DFT results

We ran GGA-PBE on a thin (001)-oriented layer of SnSb (about 9 Å thick) and found that its mean density of states in a window of roughly ±0.2 eV centred on EF is 0.673 states/eV per atom. We ran GGA-PBEsol on a (110)-oriented Ga2CdPdSr surface in P4/nmm (4.4 Å film) (remark: doubtful) and found that its mean density of states in a window of roughly ±0.2 eV centred on EF is 0.715 states/eV per atom.